First-principles data

1. nitrogen-containing SiO2 on the (110) surface of silicon, N dangling bond (backed by two Si) (charge +1; 0.2 Å into the Si from the interface; nearest its centre are N at 0.0 Å, Si at 1.7 Å and Si at 1.7 Å) in a stack: PBEsol on HSE06 geometries (remark: atoms' shifts narrowly missed their lab check; one small model of the interface; the defect has rebonded away from its first site) initial-state N 1s binding-energy shift caused by the defect (one atom 0.0 Å from the defect's centre) 1.30 eV, initial-state Si 2p binding-energy shift caused by the defect (one atom 1.7 Å from the defect's centre, the lower in value of 2 sorts there) 0.77 eV, initial-state Si 2p binding-energy shift caused by the defect (one atom 1.7 Å from the defect's centre, the higher in value of 2 sorts there) 1.38 eV, initial-state Si 2p binding-energy shift caused by the defect (one atom 1.8 Å from the defect's centre) 1.11 eV, initial-state N 1s binding-energy shift caused by the defect (one atom 2.7 Å from the defect's centre) 0.39 eV, initial-state O 1s binding-energy shift caused by the defect (mean over 2 atoms 2.8 Å from the defect's centre, the lower in value of 2 sorts there) 0.51 eV
2. (010)-oriented monoclinic HfO2 between two (001)-oriented TiN electrodes with O added at an areal density of 3.7 nm⁻², interstitial N (1.7 Å into the monoclinic HfO2(010) from the electrode's outer plane; nearest its centre are N at 0.0 Å, Ti at 1.9 Å and Ti at 1.9 Å) in a stack: PBEsol on r2SCAN geometries (remark: atoms' shifts narrowly missed their lab check; one small model of the interface; includes a wider rearrangement of the stack) initial-state N 1s binding-energy shift caused by the defect (one atom 3.5 Å from the defect's centre) -0.05 eV, initial-state N 1s binding-energy shift caused by the defect (one atom 3.6 Å from the defect's centre) -0.15 eV, initial-state Hf 4f binding-energy shift caused by the defect (one atom 3.6 Å from the defect's centre) 0.03 eV
3. SiO2 with an underlying Si3N4 layer, Si dangling bond (backed by two N and one O) with added Cl (charge 0; 0.1 Å into the amorphous SiO2 from the interface; nearest its centre are Cl at 1.0 Å, Si at 1.0 Å and N at 2.2 Å) in a stack: PBEsol on HSE06 geometries (remark: atoms' shifts narrowly missed their lab check; one small model of the interface) initial-state N 1s binding-energy shift caused by the defect (one atom 3.7 Å from the defect's centre) 0.09 eV, initial-state Si 2p binding-energy shift caused by the defect (one atom 3.8 Å from the defect's centre) 0.04 eV, initial-state O 1s binding-energy shift caused by the defect (one atom 4.2 Å from the defect's centre) 0.00 eV, initial-state Si 2p binding-energy shift caused by the defect (one atom 4.2 Å from the defect's centre) 0.00 eV, initial-state N 1s binding-energy shift caused by the defect (one atom 4.4 Å from the defect's centre) 0.04 eV
4. polar-oriented Al0.25Ga0.75N with Si3N4 overlayers, N vacancy (charge -1; 1.4 Å into the amorphous Si3N4 from the interface at the N face (000-1) of Al0.25Ga0.75N; nearest its centre are Si at 1.0 Å, Si at 1.7 Å and Si at 2.0 Å) in a stack: PBEsol on HSE06 geometries (remark: atoms' shifts narrowly missed their lab check; one small model of the interface) initial-state N 1s binding-energy shift caused by the defect (one atom 3.2 Å from the defect's centre) -0.19 eV, initial-state Al 2p binding-energy shift caused by the defect (one atom 3.2 Å from the defect's centre) -0.37 eV, initial-state N 1s binding-energy shift caused by the defect (one atom 3.3 Å from the defect's centre) -0.58 eV, initial-state Ga 2p binding-energy shift caused by the defect (one atom 3.4 Å from the defect's centre) -0.31 eV